Relaxed structures from a DFT study of the aqueous cleavage of the Si-N bond of Si(OH)F2-NHSiH3 (a cluster model of silicon nitride) by H3PO4; 3 further explicit waters

They can include metastable forms and fragments. Learned potentials proposed many of the starting structures.

An intermediate (2 F, 14 H, 1 N, 8 O, 1 P and 2 Si atoms, singlet), relaxed in B3LYP-D4 in a continuum of water:
28
pbc="F F F"
O -1.158 0.249 -1.98
Si -0.348 -0.864 -0.936
F 1.157 -0.717 -1.716
F -0.783 -2.199 -1.857
N 0.517 -2.101 0.299
Si 1.321 -1.449 1.788
O -0.459 2.501 -1.04
P 0.012 1.948 0.361
O 1.497 2.413 0.564
O 0.017 0.4 0.224
O -0.822 2.426 1.497
O -2.806 0.568 1.71
O -1.904 -1.171 0.067
O 3.036 1.215 -1.162
H 2.43 0.497 -1.445
H 1.207 -2.629 -0.249
H 1.927 -2.629 2.449
H 2.377 -0.509 1.382
H 0.293 -0.862 2.663
H -0.798 1.726 -1.61
H -0.177 -2.806 0.576
H 3.2 1.739 -1.962
H -1.155 0.007 -2.917
H -2.156 1.318 1.705
H -2.28 -0.451 0.703
H -2.643 -1.579 -0.413
H -3.646 0.951 1.413
H 2.143 2.01 -0.11
